MACE-MPA-0 (machine-learned potential) gives HfZr$_{7}$Au$_{8}$In$_{4}$ (space group Amm2) an incompressibility of 121 GPa.

r2SCAN gives Fe5Co6Si (space group Immm) an incompressibility of 204 GPa.